Compound; Symmetry; System; Theory; Remark; Result
4H-carborundum; -; interstitial tantalum atom, 4H polytype, charge +2, spin 1/2, about Cs symmetry, nucleus: Si with 3 C at 1.76 to 1.92 Å and 1 Ta at 2.26 Å, 2.26 Å from the atom with the most spin; DD-PBE0 on HSE06 geometries; -; net spin within the atom's Voronoi cell -0.010 electrons
hafnium zirconate; Pc; defect pair of scandium at the hafnium position and tungsten at the hafnium position, polar orthorhombic phase, Hf and Zr in alternate (001) planes, charge 0, spin 1/2, about C1 symmetry, nucleus: Zr with 7 O at 2.03 to 2.27 Å, 3.41 Å from the atom with the most spin; r²SCAN on HSE06 geometries; -; net spin within the atom's Voronoi cell 0.010 electrons
monoclinic hafnium dioxide; P2₁/c; interstitial silver atom, charge +2, spin 1/2, about Ci symmetry, nucleus: Ag with 4 O at 2.07 Å and 2 Hf at 2.59 Å, part of the defect and with the most spin; PBEsol on HSE06 geometries; -; net spin within the atom's Voronoi cell 0.365 electrons
elemental silicon; -; defect pair of gold at a substitutional site and tellurium at a substitutional site, charge 0, spin 1/2, about Cs symmetry, nucleus: Si with 3 Si at 2.32 to 2.36 Å and 1 Au at 2.37 Å, 2.37 Å from the atom with the most spin, mean of 2 alike; PBEsol on HSE06 geometries; -; net spin within the atom's Voronoi cell 0.147 electrons
alpha-quartz silicon dioxide; -; mercury at the silicon position, charge +1, spin 3/2, about C1 symmetry, nucleus: Hg with 2 O at 1.93 to 1.98 Å, part of the defect, 2.49 Å from the atom with the most spin; HSE06; "a lower, rearranged state exists; the ground state is unsure"; "net spin within the atom's Voronoi cell 0.088 electrons; PAW-sphere s spin population of the atom -0.013 electrons; integrated p spin density inside the atomic PAW sphere -0.008 electrons; Nd↑ − Nd↓ in the atom's PAW sphere 0.098 electrons"
baddeleyite (zirconium oxide); -; manganese at the zirconium position, charge +2, spin 1/2, about C1 symmetry, nucleus: Mn with 6 O at 1.84 to 2.00 Å, part of the defect and with the most spin; HSE06; "the ground state is unsure; may be spin-contaminated"; "net spin within the atom's Voronoi cell 3.013 electrons; PAW-sphere s spin population of the atom 0.020 electrons; integrated p spin density inside the atomic PAW sphere 0.035 electrons; Nd↑ − Nd↓ in the atom's PAW sphere 2.963 electrons"